Simulation summary

Q: What does HSE06 give for a complex of a substitutional carbon impurity at the oxygen site and a substitutional scandium impurity at the hafnium site in HfO₄Zr [Pc] (alloy with ordered site occupancies, energetically preferred defect structure taken separately for each charge) (remark: the spin is unsure; its two charges lie on unlike sites or axes; not checked against measurements)?
A: The transition level above the valence band top at a hydrostatic volume change of -1.5% (+1/-1) is 3.297 eV, the transition level above the valence band top at a hydrostatic volume change of +1.5% (+1/-1) is 3.227 eV, the transition level above the valence band top at -2% biaxial strain in the (001) plane (+1/-1) is 3.267 eV, the transition level above the valence band top at +2% biaxial strain in the (001) plane (+1/-1) is 3.243 eV, the transition level above the valence band top at -1% strain under uniaxial stress along [100] (+1/-1) is 3.229 eV and the transition level above the valence band top at +1% strain under uniaxial stress along [100] (+1/-1) is 3.286 eV.

Task: estimate the HSE06 result for a complex of a substitutional arsenic impurity at the nitrogen site and a substitutional zinc impurity at the gallium site in wurtzite GaN (most stable configuration of each charge state) (remark: the spin is unsure; not checked against measurements).
Answer: transition level above the valence band top at a hydrostatic volume change of -1.5% (+1/0) 0.483 eV, transition level above the valence band top at a hydrostatic volume change of +1.5% (+1/0) 0.459 eV, transition level above the valence band top at -2% biaxial strain in the (001) plane (+1/0) 0.524 eV, transition level above the valence band top at -1% strain under uniaxial stress along [100] in the most favourable orientation (+1/0) 0.466 eV and transition level above the valence band top at +1% strain under uniaxial stress along [100] in the most favourable orientation (+1/0) 0.463 eV

Q: What does HSE06 give for a complex of a silicon-on-carbon antisite defect and oxygen at an interstitial site in 4H-CSi (most stable configuration of each charge state) (remark: its two charges lie on unlike sites or axes; not checked against measurements)?
A: The transition level above the valence band top at a hydrostatic volume change of -1.5% (+2/0) is 1.430 eV, the transition level above the valence band top at a hydrostatic volume change of +1.5% (+2/0) is 1.308 eV, the transition level above the valence band top at -2% biaxial strain in the (001) plane (+2/0) is 1.609 eV, the transition level above the valence band top at -1% strain under uniaxial stress along [100] in the most favourable orientation (+2/0) is 1.423 eV and the transition level above the valence band top at +1% strain under uniaxial stress along [100] in the most favourable orientation (+2/0) is 1.296 eV.

Q: What does HSE06 give for Be on Al's site next to Mg on Al's site in wurtzite AlN [P63mc] (in its lowest form at each charge) (remark: its two charges lie on unlike sites or axes; not checked against measurements)?
A: The transition level above the valence band top at a hydrostatic volume change of -1.5% (0/-1) is 0.684 eV, the transition level above the valence band top at a hydrostatic volume change of +1.5% (0/-1) is 0.801 eV, the transition level above the valence band top at -2% biaxial strain in the (001) plane (0/-1) is 0.977 eV, the transition level above the valence band top at +2% biaxial strain in the (001) plane (0/-1) is 0.516 eV, the transition level above the valence band top at -1% strain under uniaxial stress along [100] in the most favourable orientation (0/-1) is 0.807 eV and the transition level above the valence band top at +1% strain under uniaxial stress along [100] in the most favourable orientation (0/-1) is 0.714 eV.

Q: What does HSE06 give for In on Hf's site next to a vacancy of O in monoclinic HfO2 [P21/c] (in its lowest form at each charge) (remark: not checked against measurements)?
A: The transition level above the valence band top at a hydrostatic volume change of -1.5% (+1/-1) is 3.531 eV, the transition level above the valence band top at a hydrostatic volume change of +1.5% (+1/-1) is 3.543 eV, the transition level above the valence band top at -2% biaxial strain in the (001) plane (+1/-1) is 3.587 eV, the transition level above the valence band top at +2% biaxial strain in the (001) plane (+1/-1) is 3.531 eV, the transition level above the valence band top at -1% strain under uniaxial stress along [100] (+1/-1) is 3.545 eV and the transition level above the valence band top at +1% strain under uniaxial stress along [100] (+1/-1) is 3.521 eV.

Q: What does HSE06 give for a complex of a substitutional nitrogen impurity at the oxygen site and sodium at an interstitial site in α-quartz O₂Si (most stable configuration of each charge state) (remark: the supercell may bias an open shell's anisotropy; not checked against measurements)?
A: The transition level above the valence band top at a hydrostatic volume change of -1.5% (+1/0) is 2.549 eV, the transition level above the valence band top at a hydrostatic volume change of +1.5% (+1/0) is 2.513 eV, the transition level above the valence band top at -2% biaxial strain in the (001) plane (+1/0) is 2.586 eV, the transition level above the valence band top at +2% biaxial strain in the (001) plane (+1/0) is 2.454 eV, the transition level above the valence band top at -1% strain under uniaxial stress along [100] in the most favourable orientation (+1/0) is 2.542 eV and the transition level above the valence band top at +1% strain under uniaxial stress along [100] in the most favourable orientation (+1/0) is 2.506 eV.